Simulation summary

## amorphous SiOₓ with x = 1.5 (modelled as Si44O66), one HF molecule, at one cell's bottleneck, in a ring of 14 Si and 12 O atoms, centred 3.04 Å from the nearest atom of the undisturbed glass, closest contact H to O 2.68 Å
PBE0-D3(BJ) on r²SCAN+rVV10 geometries results
remark: not checked against measurements; the glass is a bond-switching model; a lower path may be missing
overall permeation barrier along the optimal minimum-energy path (MEP) through the glass, referenced to the isolated gas species: -0.22 eV
overall diffusion barrier along the optimal minimum-energy path (MEP) through the glass, referenced to the lowest-energy site: 0.24 eV

## amorphous GeO2, one H2O molecule, at one cell's bottleneck, centred 2.43 Å from the nearest atom of the undisturbed glass, closest contact H to O 1.84 Å
r²SCAN on r²SCAN+rVV10 geometries results
remark: not checked against measurements; a learned potential made the glass; the gas only turns or shifts at the saddle; a lower path may be missing
overall permeation barrier along the optimal minimum-energy path (MEP) through the glass, referenced to the isolated gas species: 0.21 eV
overall diffusion barrier along the optimal minimum-energy path (MEP) through the glass, referenced to the lowest-energy site: 0.76 eV

## amorphous Ga2O3, one Kr atom, at one cell's bottleneck, in a ring of 6 Ga and 6 O atoms, centred 1.69 Å from the nearest atom of the undisturbed glass, closest contact Kr to O 2.55 Å
PBE0-D3(BJ) on r²SCAN+rVV10 geometries results
remark: not checked against measurements; a learned potential made the glass; bonds of the glass change
overall permeation barrier along the optimal minimum-energy path (MEP) through the glass, referenced to the isolated gas species: 4.63 eV
overall diffusion barrier along the optimal minimum-energy path (MEP) through the glass, referenced to the lowest-energy site: 3.27 eV

## amorphous GeSe2, one CO molecule, at one cell's bottleneck, centred 1.98 Å from the nearest atom of the undisturbed glass, closest contact O to Se 2.93 Å
r²SCAN+rVV10 results
remark: not checked against measurements; a learned potential made the glass
overall permeation barrier along the optimal minimum-energy path (MEP) through the glass, referenced to the isolated gas species: 0.55 eV
overall diffusion barrier along the optimal minimum-energy path (MEP) through the glass, referenced to the lowest-energy site: 0.76 eV
ZPE-corrected minus uncorrected permeation barrier: 0.03 eV

## organosilicate glass (SiCOH) with 25% of the bridging O atoms replaced by CH2 (Si32C16O48H32 supercell), one HF molecule, at one cell's bottleneck, in a ring of 8 Si, 2 C and 6 O atoms, centred 2.17 Å from the nearest atom of the undisturbed glass, closest contact H to O 1.57 Å
PBE0-D3(BJ) on r²SCAN+rVV10 geometries results
remark: not checked against measurements; the glass is a bond-switching model
overall permeation barrier along the optimal minimum-energy path (MEP) through the glass, referenced to the isolated gas species: 0.10 eV
overall diffusion barrier along the optimal minimum-energy path (MEP) through the glass, referenced to the lowest-energy site: 0.56 eV

## amorphous phase of HfAl2O5, one H2 molecule, at one cell's bottleneck, in a ring of 4 Al, 2 Hf and 6 O atoms, centred 1.5 Å from the nearest atom of the undisturbed glass, closest contact H to O 2.08 Å
r²SCAN on r²SCAN+rVV10 geometries results
remark: not checked against measurements; a learned potential made the glass; for the intact gas, which may also react with the glass
overall permeation barrier along the optimal minimum-energy path (MEP) through the glass, referenced to the isolated gas species: 1.52 eV
overall diffusion barrier along the optimal minimum-energy path (MEP) through the glass, referenced to the lowest-energy site: 0.85 eV

## Si-rich a-SiN:H with 13 at.% H (Si52N56H16 model), one H2 molecule
r²SCAN+rVV10 results
remark: not checked against measurements; the glass is a bond-switching model; in some cells what the saddle joins is unconfirmed, or a lower path may be missing, or the top is approximate, as no saddle converged
median permeation activation energy EP (5 cells, maximum along the most favorable pathway through the glass, measured from the free gas): 1.59 eV
permeation barrier including zero-point energy, from the gas phase to the top of the easiest path through the glass (median over 5 cells): 1.74 eV
median diffusion barrier over 5 cells (highest point on the lowest-barrier path through the glass, relative to the lowest-energy site): 1.57 eV
migration energy Em including zero-point energy (highest point of the easiest path across the glass, relative to the most stable site, 5-cell median): 1.64 eV

## amorphous phase of In2O3, one He atom, at one cell's bottleneck, in a ring of 3 In and 3 O atoms, centred 1.82 Å from the nearest atom of the undisturbed glass, closest contact He to O 2.03 Å
r²SCAN on r²SCAN+rVV10 geometries results
remark: not checked against measurements; a learned potential made the glass
overall permeation barrier along the optimal minimum-energy path (MEP) through the glass, referenced to the isolated gas species: 1.86 eV
overall diffusion barrier along the optimal minimum-energy path (MEP) through the glass, referenced to the lowest-energy site: 1.72 eV

## amorphous phase of TiO2, one N2 molecule, at one cell's bottleneck, in a ring of 5 Ti and 5 O atoms, centred 1.59 Å from the nearest atom of the undisturbed glass, closest contact N to O 2.25 Å
PBE0-D3(BJ) on r²SCAN+rVV10 geometries results
remark: not checked against measurements; a learned potential made the glass; bonds of the glass change
overall permeation barrier along the optimal minimum-energy path (MEP) through the glass, referenced to the isolated gas species: 3.41 eV
overall diffusion barrier along the optimal minimum-energy path (MEP) through the glass, referenced to the lowest-energy site: 3.10 eV

## amorphous Nb2O5, one H2O molecule, at one cell's bottleneck, centred 2.38 Å from the nearest atom of the undisturbed glass, closest contact H to O 1.65 Å
r²SCAN on r²SCAN+rVV10 geometries results
remark: not checked against measurements; a learned potential made the glass; bonds of the glass change; for the intact gas, which may also react with the glass; a lower path may be missing
overall permeation barrier along the optimal minimum-energy path (MEP) through the glass, referenced to the isolated gas species: -0.20 eV
overall diffusion barrier along the optimal minimum-energy path (MEP) through the glass, referenced to the lowest-energy site: 1.10 eV

## amorphous phase of MgSiO3, one Ar atom, at one cell's bottleneck, in a ring of 2 Mg, 4 Si and 6 O atoms, centred 1.75 Å from the nearest atom of the undisturbed glass, closest contact Ar to O 2.41 Å
PBE0-D3(BJ) on r²SCAN+rVV10 geometries results
remark: not checked against measurements; a learned potential made the glass
overall permeation barrier along the optimal minimum-energy path (MEP) through the glass, referenced to the isolated gas species: 3.38 eV
overall diffusion barrier along the optimal minimum-energy path (MEP) through the glass, referenced to the lowest-energy site: 2.64 eV

## non-crystalline SiBCN with 8 atom % H (represented by Si28B24N54C8H10), one Xe atom, at one cell's bottleneck, in a ring of 4 Si, 4 B, 2 C and 6 N atoms, centred 1.2 Å from the nearest atom of the undisturbed glass, closest contact Xe to H 2.65 Å
PBE0-D3(BJ) on r²SCAN+rVV10 geometries results
remark: not checked against measurements; the glass is a bond-switching model; bonds of the glass change
overall permeation barrier along the optimal minimum-energy path (MEP) through the glass, referenced to the isolated gas species: 2.97 eV
overall diffusion barrier along the optimal minimum-energy path (MEP) through the glass, referenced to the lowest-energy site: 3.57 eV